DFT results

Formula; Symmetry; Case; Method; Remark; ²⁷Al isotropic hyperfine coupling constant [MHz]; b(²⁷Al) = (A_∥ − A_iso)/2 [MHz]
theta-Al₂O₃; C2/m; N at the O position (N(O)), charge +2, spin 1/2, on the O site with 3 Al at a mean 1.83 Å, about C1 symmetry, nucleus: Al with 3 O at 1.72 to 1.75 Å and 1 N at 1.91 Å, 1.91 Å from the atom with the most spin; PBEsol on HSE06 geometries; the isotropic part lacks core polarization; -20.9; 1.32